DFT results

At the r2SCAN+rVV10 level, Hf(OtBu)4 adsorbed on Mo(110), with half a layer of O in threefold hollows (2×1) (coverage 0.55 per nm², reacted: split into HfC12H27O3 (on O) and C4H9O (on Mo), 1 Hf-O bond opened) (remark: not checked against measurements; other products may be lower) shows a reactive adsorption energy from the gas (negative if exothermic) of -2.56 eV.

According to ωB97M-V//r2SCAN+rVV10, AlMe3 adsorbed on fluorinated α-Al2O3(0001), with 5.1 terminal F and 5.1 bridging F per nm² (coverage 0.73 per nm², reacted: split into AlC2H6 (on F) and CH3 (on Al), 1 Al-C bond opened) (remark: not checked against measurements; counts from the monomer, though the vapour can be largely dimers; other products may be lower) has a reactive adsorption energy from the gas (negative if exothermic) of -2.39 eV.

According to rev-vdW-DF2//r2SCAN+rVV10, CF on clean Ge(100)-p(2×2) with buckled dimers (coverage 0.78 per nm², reacted: its C on 2 Ge, inserted into a surface bond, and in the surface 1 Ge-Ge bond opened) (remark: the same calculation in r2SCAN+rVV10 missed its lab check; other products may be lower) has a reactive adsorption energy from the gas (negative if exothermic) of -2.80 eV.

According to vdW-DF2, Ru(η5-C5H5)2 adsorbed on clean Ni(111) (coverage 1.20 per nm², reacted: split into RuC10H9 (on Ni) and H (on Ni), 1 C-H bond opened) (remark: the same calculation in r2SCAN+rVV10 missed its lab check; other products may be lower) has a reactive adsorption energy from the gas (negative if exothermic) of -0.30 eV.